Calculations on a surface Si atom (bonded to 3 Si, and to C of the adsorbate; 0.5 Å below the adsorbate-free surface's top heavy atom) beside intact adsorbed Mo(CO)6 on clean Si(100)-p(2×2) surface with asymmetric dimers (coverage 0.85 per nm²) with HSE06 ΔSCF on r2SCAN+rVV10 geometries (remark: its lab check passed, but had no case like this; at best metastable, as a reacted form is lower) yield an E_B(Si 2p3/2) (adsorbate-free surface E_vac = 0, calibrated to one experimental line) of 104.36 eV and a ΔBE(Si 2p3/2) vs. the substrate peak of 0.07 eV.